Simulation summary

Task: estimate the DFT-LDA result for v_Sb× (site 1 of 2) in a sheet of Sb₃Se₄ (periodic cell with 28 atoms) (remark: doubtful).
Answer: WF 5.52 eV

Task: estimate the HSE06 hybrid DFT result for a (101)-oriented surface of Ti₃Cu₂Ga in P4/mmm (10.8 Å thin film).
Answer: WF 3.87 eV

Q: What does DFT-LDA give for a (110)-oriented surface of ScHfAg₄ in P4/mmm (9.9 Å thin film)?
A: The WF is 4.21 eV.

Q: What does DFT (PBEsol) give for a (10-10)-oriented surface of Li₃PrSb₂ in P-3m1 (7.9 Å thin film)?
A: The WF is 3.64 eV.

Q: What does v2-sregTM give for a (110)-oriented surface of MoRu₂Ni₂ in I4mm (5.5 Å thin film)?
A: The WF is 4.79 eV.

Q: What does N12 give for a (11-20)-oriented surface of ditantalum nitride (Ta₂N) in P-31m (7.9 Å thin film)?
A: The WF is 3.55 eV.

Q: What does SOGGA give for a (010)-oriented surface of V₁₁Cr in Cmmm (12.5 Å thin film)?
A: The WF is 4.82 eV.

Task: estimate the SOGGA result for a (100)-oriented surface of Sc₂Ni₂Si in Immm (5.8 Å thin film).
Answer: WF 3.96 eV

Task: estimate the DFT-LDA result for a (101)-oriented slab of Ti₃TaMn₂ (ca. 11 Å thick, in the ordered crystal's own setting).
Answer: WF 3.45 eV

Q: What does DFT (PBEsol) give for a (010)-oriented surface of AuSb in Pnma (7.6 Å thin film)?
A: The WF is 4.53 eV.

Q: What does r2SCAN+rVV10 give for a (010)-oriented surface of Pt₂NiCuAl₆ in Cm (4.1 Å thin film)?
A: The WF is 4.74 eV.

Q: What does r2SCAN meta-GGA give for S_Br× in a sheet of ZrSHBr (periodic cell with 48 atoms) (remark: doubtful)?
A: The WF is 6.97 eV.